First-principles data

Within r²SCAN, rhombohedral Hf3Ge3N8 (space group #166) (biaxially strained by -1.5% in the (11-20) plane) is found to have an εs of 23.1. orthorhombic Na2AgBi (space group #63) was studied in r²SCAN, where its electron band mass equals 0.18 m_0. Within r²SCAN, tetragonal Zr4Zn3In (space group #123) is found to have a phonon-limited in-plane resistivity ρab at room temperature of 36.16 μΩ·cm, a ρph(300 K) along c of 43.28 μΩ·cm, a λep of 0.441 and an electron mean free path λ (300 K) of 4.741 nm. monoclinic In2BiSbS2 (space group #8) (uniaxial [010] strain of -1%) was studied in DD-r2SCANH, where its computed minimum direct energy gap equals 1.718 eV. HgZn5S4Te2 (space group R3) (+1.5% shear strain between [11-20] and [0001]) was studied in HSE06, where its lowest zone-center optical phonon frequency (negative if imaginary) equals 42.44 cm^-1. 15R-silicon carbide (space group #160) (uniaxial [11-20] strain of -1.6%) was studied in HSE06, where its mean transverse normal strain equals 0.229 %. orthorhombic Ba3Sr4O7 (space group #71) (uniaxial [001] strain of -1.2%) was studied in r2SCAN+SOC, where its computed minimum direct energy gap equals 2.820 eV. Within HSE06, tetragonal Na2ZnSiSe4 (space group #82) is found to have a computed minimum direct energy gap of 3.288 eV.